formula; space group; method; calculated band gap indirectness (E_dir − Eg) from the optimally tuned hybrid [eV]
BaYCuSe3; Cmcm; an optimally tuned hybrid (PBE-based, with a spin-orbit correction); 0.31
BaMg2F6; P4/mmm; an optimally tuned hybrid (PBE-based, with a spin-orbit correction); 0.12
Ag4(SO4)Te; P213; an optimally tuned hybrid (PBE-based, with a spin-orbit correction); 0.07
Cu2BeSnSe4; I-4; an optimally tuned hybrid (PBE-based, with a spin-orbit correction); 0.00